HSE06 predicts that In2Ga2BAs5(1 0 0) surface (space group I-4m2) (4.0 Å thick film) has a CBM depth below vacuum of 3.85 eV.
r2SCAN gives La6SnO12 (space group R-3) a N(E) within ~0.4 eV of EF of 1.003 states/eV per atom.
PBEsol predicts that Hf3Au2CuAl3 (space group P31m) has a N(E) within ~0.4 eV of EF of 0.481 states/eV per atom.
PBEsol gives Ti4NbCN4 (space group R-3m) a N(E) within ~0.4 eV of EF of 0.371 states/eV per atom.
HISS gives MgCd2ZnO4(0 1 0) surface (space group C2/m) (7.9 Å thick film) a CBM depth below vacuum of 3.84 eV.
vdW-DF3-opt1 gives Ir6Rh6TiAl3 (space group Fmm2) a N(E) within ~0.4 eV of EF of 0.890 states/eV per atom.
MACE-MPA-0 (machine-learned potential) predicts that Ti4N3 (space group R-3m) has a volume of 10.7 Å^3/atom.
evGW0@r²SCAN gives Al2B4N5P (space group R3) a calculated direct gap Eg,dir of 3.005 eV.
HSE06 gives Rb3PtH5 (space group P4/mbm) a calculated largest Eg near the Fermi energy of 3.681 eV and a calculated energy gap between occupied and unoccupied states of 3.681 eV.
r2SCAN gives Au3Al3SeS5 (space group Cm) (remark: doubtful) a hole effective mass (harmonic mean over directions) of 0.617 m_0.
r2SCAN predicts that an I substitutional on At in francium astatide (space group Pm-3m) (1 of 16 replaced) has a substitutional energy of -0.15 eV.
PBEsol+D3(BJ) predicts that BiN9 (space group P-1) has a calculated largest Eg near the Fermi energy of 2.234 eV and a calculated energy gap between occupied and unoccupied states of 2.234 eV.
PBEsol predicts that Sc4Ru2ZnGa(11-20) surface (space group R-3m) (9.1 Å thick film) has a calculated band gap of 0.00 eV.
r²SCAN+D3(BJ) predicts that a neutral Ti vacancy (site 2 of 2) in Zr2Ti4MoN7 (space group P-1) (42-atom cell, from the pure elements) has an E_f of 2.83 eV.
r2SCAN predicts that a neutral Sr vacancy in SrMg2PtIn (space group I4mm) (25-atom cell) has a N(E) within ~0.4 eV of EF of 0.447 states/eV per atom.
r²SCAN+SOC gives a vanadium substitutional on Mo in MoAl12 (space group Im-3) (1 of 4 replaced) (remark: doubtful) a N(E) within ~0.4 eV of EF of 0.350 states/eV per atom.
PET-MAD-S 1.6 (machine-learned potential) predicts that InGaAlAs3 (space group P3m1) has an elastic tensor component C44 of 29.63 GPa, a Poisson's ratio (Voigt–Reuss–Hill average) of 0.272, a Vickers hardness (empirical model) of 5.035 GPa, a longitudinal sound velocity vl (polycrystalline) of 4.665 km/s, a speed of sound (shear waves, polycrystal) of 2.611 km/s and a θD from elastic constants of 297.2 K.
r²SCAN-L gives LaNpAu4Ge4 (space group Cmmm) (remark: doubtful: it includes the strain energy of another functional's geometry) a heat of formation of -0.19 eV per atom.
r2SCAN gives a P substitutional on Si (site 4 of 5) in Si5C7 (space group Pmm2) (1 of 20 replaced) a unit-cell parameter a of 2.924 Å, a lattice parameter b of 2.991 Å, a lattice constant c of 13.36 Å, an average of the 4 shortest interatomic distances from the doping site of 1.797 Å and a relative change in volume per atom of -0.644 %.
DD-PBE0 predicts that a neutral O monovacancy in Cs5AgO2Te (space group P4/mmm) (supercell size: 36 atoms) has a calculated energy gap between occupied and unoccupied states of 1.902 eV.
HSE06 predicts that MgZn3Si4N8 (space group C2) has an excess enthalpy over a mechanical mixture of I-42d ZnSiN2 and I-42d MgSiN2 of -1.865 meV/atom.
r2SCAN predicts that a neutral In monovacancy (site 1 of 3) in Ca2CoIn8 (space group P4/mmm) (supercell size: 33 atoms) has a N(E) within ~0.4 eV of EF of 0.482 states/eV per atom.
HSE06 predicts that a Ga substitutional on Cd (site 1 of 2) in MgCd2Zn2O5 (space group Cm) (1 of 10 replaced) has a calculated largest Eg near the Fermi energy of 1.811 eV and a calculated energy gap between occupied and unoccupied states of 0.000 eV.
HSE06 gives NbNiSi2(1 0 0) surface (space group P4/nmm) (3.5 Å thick film) a calculated band gap of 0.00 eV.
r2SCAN predicts that Cs2MoOBr5 (space group I4mm) has a volume of 34.7 Å^3/atom.
r2SCAN gives La3IrPd2Sn3 (space group P-62m) a volume of 23.7 Å^3/atom.
vdW-DF-cx predicts that Ti3Cu2O (space group P4132) has a N(E) within ~0.4 eV of EF of 0.938 states/eV per atom.
vdW-DF3-opt2 gives CaZn2Si2(1 0 0) surface (space group I4/mmm) (6.3 Å thick film) a workfunction of 4.27 eV.
r2SCAN predicts that a Te substitutional on Sb (next to 1 Ga and 3 In) in In6Ga2As5Sb3 (space group Pm) (1 of 6 replaced) (remark: doubtful) has a substitutional energy of -0.04 eV.
r2SCAN predicts that the (010) surface of LiMnF4 (space group P21/c) (11.6 Å film) has an ionization energy of 7.23 eV.
r2SCAN gives a neutral Cu monovacancy in CsCu4Se3 (space group P4/mmm) (supercell size: 32 atoms) a N(E) within ~0.4 eV of EF of 0.543 states/eV per atom.
HISS gives the (110) surface of Pd8Cu (space group I4/mmm) (11.5 Å film) a calculated band gap of 0.00 eV.